- CdHfGeO5 (C2/c): r²SCAN nearest-neighbour Ge–O distance 1.75 Å, nearest-neighbour Hf–O distance 2.04 Å, nearest-neighbour Cd–O distance 2.17 Å
- W8Fe (I4/mmm): r²SCAN nearest-neighbour W–Fe distance 2.70 Å, nearest-neighbour spacing d(W–W) 2.71 Å